Cl adsorbed on clean InP(110), coverage 4.1 nm⁻² (surface unit cell of 1.47 nm²) was studied in r²SCAN+rVV10 (remark: a rebuilt layer, which a real surface needn't reach; from a provisional projection), where its ICOHP_avg,before of retained In–P back bonds for surface In that ends up bonded to 1 added Cl equals -4.67 eV and its post-modification mean ICOHP of surviving back bonds to P at surface In bonded to 1 added Cl equals -4.33 eV.